DFT results

| crystal | method | wire-grid polarizer extinction ratio at 193 nm [dB] | wire-grid transmission for the passed polarisation at 193 nm [%] |
|---|---|---|---|
| B2 TbMg | Meep, on r2SCAN | 13.4 | 28 |